Calculated properties

PBEsol ΔSCF on r2SCAN+rVV10 geometries run on clean (111) surface of rhodium, Al atom (bonded to 3 N, and to 3 Rh of the surface) of intact adsorbed Al(NMe2)3, coverage 1.01 per nm² (remark: not checked against measurements) finished: core-level Al 2p3/2 binding-energy shift (relative to Al bonded to 3 N in gaseous Al(NMe2)3, after adding the adsorbate-free surface's work function) = -0.03 eV